PBEsol run on MoRuRhSi (I4/mmm) finished: volume per atom = 13.3 Å^3/atom
HSE06 run on Lu2BiAsO8 (C2) finished: calculated minimum direct band gap = 3.106 eV